Simulation summary

formula  space group  functional  remark  magnetic moment [μ_B/atom]
trigonal Ta$_8$Au$_2$C$_7$  P-3m1, no. 164  r2SCAN  -  0.00
monoclinic Pd$_5$Pb$_3$  C2/c, no. 15  r2SCAN  -  0.00
monoclinic Sc$_2$S$_3$  Cm, no. 8  r²SCAN+rVV10  -  0.00
trigonal Zr$_3$Tl$_2$N$_2$  P-3m1, no. 164  r2SCAN  -  0.00
triclinic CuCd$_{16}$Ge$_8$Si$_8$P$_{31}$  P1, no. 1  r²SCANh  -  0.00
icosahedral boron arsenide (B$_6$As)  -  r²SCAN+rVV10  -  0.00
trigonal KCr$_{24}$S$_{36}$  P-3m1, no. 164  r2SCAN  the magnetic order is undecided  0.57
LiAgZn₄Al₂O₈  Pm, no. 6  r2SCAN  -  0.00
rhombohedral LiTbSe$_2$  R-3m, no. 166  r2SCAN  4f moments left out  0.00
Mg2HfSn2Se8  P212121  r²SCAN+rVV10  -  0.00
hexagonal CsLiZn$_{12}$Al$_2$  P-62m, no. 189  r²SCAN+rVV10  -  0.00
Nd4Si2O7Te2S  I41/amd  r2SCAN  4f moments left out  0.00
rhombohedral Zr$_4$Pb$_2$C$_3$  R-3m, no. 166  r2SCAN  -  0.00
tetragonal Y$_3$NiSb$_3$  P4/nmm, no. 129  PBEsol  -  0.00
Rb₂PaTaO₆ (rubidium protactinium tantalum oxide)  #194  r2SCAN  -  0.00
MgCd4O5  I4/mmm  r²SCAN+rVV10  -  0.00
triclinic Sr$_{16}$Bi$_7$PtSc$_7$SnO$_{48}$  P-1, no. 2  r²SCANh  -  0.00
rhombohedral NaGaSiO$_4$  R3, no. 146  r2SCAN  -  0.00
orthorhombic Zr$_2$SiAsSe$_2$  Pmmm, no. 47  r2SCAN  -  0.00
tetragonal Hf$_2$CuZnGe$_2$  P4$_2$/mmc, no. 131  r2SCAN  -  0.00
monoclinic Li$_{31}$MnO$_8$SCl$_{15}$  Cm, no. 8  r2SCAN  -  0.00
triclinic Lu$_{14}$ZrTe$_{18}$  P1, no. 1  r²SCAN+rVV10  -  0.00
tetragonal BaW$_4$Al$_2$B$_4$  I-42m, no. 121  r2SCAN  -  0.00
orthorhombic ZrTa$_2$C$_3$  Fddd, no. 70  r2SCAN  -  0.00
triclinic BiSb$_4$(N$_2$)(N$_3$)$_{11}$  P1, no. 1  r²SCAN+rVV10  -  0.00
cubic Ba$_2$AgP  Fm-3m, no. 225  r²SCAN+rVV10  -  0.00
orthorhombic CuGaAlO$_3$(OH)  Pmn2$_1$, no. 31  r²SCAN+D4  -  0.00
orthorhombic FeHfO$_3$  Pnma, no. 62  r²SCAN+U  -  0.00
rhombohedral ScIn$_7$O$_{12}$  R3, no. 146  r2SCAN  -  0.00
orthorhombic ordered Sn$_{0.5}$Ge$_{0.5}$F$_2$  Cmce, no. 64  r²SCAN+rVV10  -  0.00
tetragonal RbSrAuTe  P4/mmm, no. 123  r²SCAN+rVV10  -  0.00
tetragonal AgAu$_2$TaTe$_4$  P4/n, no. 85  r²SCAN+rVV10  -  0.00